Computed values

| Crystal | Symmetry | Case | Method | Orientationally averaged effective hole mass (harmonic average) [m_0] | Median optical excitation energy [eV] |
|---|---|---|---|---|---|
| Al4AsGaP4 | R3m | under +3.6% shear between [0001] and [11-20] | mBJ | 0.411 | 5.351 |